PBE predicts that NaAg3Li4S4 in P-43m has a ρ$_{calc}$ of 3.755 g/cc, an average distance from each atom to its closest neighbor of 2.611 Å, a length of lattice vector a of 6.058 Å, an average distance from Na to its 4 nearest neighbors of 2.659 Å and an average distance from Ag to its 4 nearest neighbors of 2.611 Å. PBEsol predicts that CaZn2Cu3 in Cmmm has a ρ$_{calc}$ of 6.498 g/cc, an average distance from each atom to its closest neighbor of 2.578 Å, a length of lattice vector a of 5.184 Å, a cell length b of 8.751 Å, a unit-cell edge length c of 4.072 Å and an average distance from Zn to its 6 nearest neighbors of 2.536 Å. PBE gives ordered MgSi$_{0.5}$Ge$_{0.5}$O$_3$ in Cm a ρ$_{calc}$ of 4.089 g/cc, an average distance from each atom to its closest neighbor of 1.829 Å, a length of lattice vector a of 11.04 Å, a cell length b of 2.911 Å, a unit-cell edge length c of 6.436 Å and an angle between the a and c axes of the conventional cell of 105.5 deg. PBE predicts that YCd$_4$SbSO$_3$ in P4mm has a ρ$_{calc}$ of 6.108 g/cc, an average distance from each atom to its closest neighbor of 2.316 Å, a length of lattice vector a of 4.913 Å, a unit-cell edge length c of 8.337 Å, an average distance from O to its 4 nearest neighbors of 2.371 Å and an average distance from S to its 4 nearest neighbors of 2.542 Å. r2SCAN predicts that HfSnW$_2$O$_{10}$ in Pm has a ρ$_{calc}$ of 7.616 g/cc, an average distance from each atom to its closest neighbor of 1.892 Å, a length of lattice vector a of 6.352 Å, a cell length b of 3.764 Å, a unit-cell edge length c of 7.524 Å and an angle between the a and c axes of the conventional cell of 91.51 deg. PBEsol predicts that Li₄H₄SeSO₁₀ in P1 has a ρ$_{calc}$ of 2.338 g/cc, an average distance from each atom to its closest neighbor of 1.472 Å, a length of lattice vector a of 4.862 Å, a cell length b of 5.554 Å, a unit-cell edge length c of 8.322 Å and an average distance from Se to its 4 nearest neighbors of 1.656 Å. PBE predicts that ordered Al$_{0.25}$Ga$_{0.75}$As in Pm$\bar{3}$m has a ρ$_{calc}$ of 5.739 g/cc, an average distance from each atom to its closest neighbor of 2.686 Å, a length of lattice vector a of 5.372 Å, an average distance from Al to its 6 nearest neighbors of 2.686 Å and an average distance from Ga to its 6 nearest neighbors of 2.686 Å. PBE gives Na$_2$BrF in P4/mmm a ρ$_{calc}$ of 2.798 g/cc, an average distance from each atom to its closest neighbor of 2.755 Å, an average distance from F to its 6 nearest neighbors of 2.781 Å and an average distance from Br to its 6 nearest neighbors of 2.781 Å. PBEsol gives ordered Mg$_{0.25}$Cd$_{0.25}$Zn$_{0.5}$O in I$\bar{4}$2m a ρ$_{calc}$ of 5.368 g/cc, an average distance from each atom to its closest neighbor of 1.998 Å, a length of lattice vector a of 4.711 Å, a unit-cell edge length c of 9.242 Å, an average distance from Cd to its 4 nearest neighbors of 2.184 Å and an average distance from Mg to its 4 nearest neighbors of 1.965 Å. PBE predicts that CoRu in P4/mmm has a ρ$_{calc}$ of 10.89 g/cc, an average distance from each atom to its closest neighbor of 2.577 Å, an average distance from Co to its 12 nearest neighbors of 2.584 Å and an average distance from Ru to its 12 nearest neighbors of 2.584 Å. PBEsol predicts that Ge$_3$C in P3m1 has a ρ$_{calc}$ of 5.595 g/cc, an average distance from each atom to its closest neighbor of 2.145 Å and an average distance from C to its 4 nearest neighbors of 2.117 Å. rev-vdW-DF2 predicts that CdSnIBr3 in Cm has a ρ$_{calc}$ of 4.974 g/cc, an average distance from each atom to its closest neighbor of 2.869 Å, a length of lattice vector a of 13.11 Å, a cell length b of 4.187 Å, a unit-cell edge length c of 7.402 Å and an angle between the a and c axes of the conventional cell of 100.8 deg. PBEsol gives SrMg$_3$Se$_4$ in Pm$\bar{3}$m a ρ$_{calc}$ of 4.265 g/cc, an average distance from each atom to its closest neighbor of 2.852 Å, a length of lattice vector a of 5.703 Å, an average distance from Mg to its 6 nearest neighbors of 2.852 Å and an average distance from Sr to its 6 nearest neighbors of 2.852 Å. PBEsol predicts that HfSiO$_4$ in Pmn2$_1$ has a ρ$_{calc}$ of 7.402 g/cc, an average distance from each atom to its closest neighbor of 1.860 Å, a length of lattice vector a of 2.980 Å, a cell length b of 9.139 Å, a unit-cell edge length c of 4.457 Å and an average distance from Si to its 6 nearest neighbors of 1.846 Å. As measured, HfSiO4 (hafnon, zircon type, I41/amd) has a density of 6.976 g/cm³ (from X-ray cell). PBEsol predicts that YGa$_3$O$_6$ in R3 has a ρ$_{calc}$ of 6.127 g/cc, an average distance from each atom to its closest neighbor of 1.966 Å, a length of lattice vector a of 5.195 Å, a unit-cell edge length c of 13.71 Å, an average distance from Y to its 6 nearest neighbors of 2.273 Å and an average distance from Ga to its 6 nearest neighbors of 2.017 Å. PBEsol gives ordered In$_{0.25}$Al$_{0.75}$P$_{0.25}$As$_{0.75}$ in Pm a ρ$_{calc}$ of 3.999 g/cc, an average distance from each atom to its closest neighbor of 2.439 Å, a length of lattice vector a of 5.715 Å, a cell length b of 4.045 Å, a unit-cell edge length c of 8.109 Å and an angle between the a and c axes of the conventional cell of 90.11 deg.